Crystal; Case; Theory; Remark; Initial-state O 1s binding energy relative to the average for oxygen in the defect-free film [eV]; O 1s binding energy shift in the initial-state approximation, relative to the same atom without the defect [eV]
amorphous InGaZnO4 (cooled at 270 K/ps); "O atom (bonded to 2 Ga and 1 Zn; to 1 In, 2 Ga and 1 Zn without the defect; 2.09 Å from the defect) at interstitial H (charge +1; as a hydroxyl; nearest metals Zn at 2.4 Å, Zn at 2.5 Å, Ga at 2.6 Å, In at 2.8 Å and Zn at 2.8 Å)"; r2SCAN meta-GGA; "not checked against measurements; a learned potential made the glass; includes a lasting rearrangement of the glass; without the cell's charged background, about 0.2 eV higher per unit of positive charge; with the core hole its sign may differ"; 0.00; -0.37